DFT results

When VMo (space group P4/nmm) is calculated with DFT (LDA), the density of states within about 0.2 eV of the Fermi level is 0.673 states/eV per atom and the mean Fermi velocity is 6.058 10⁵ m/s.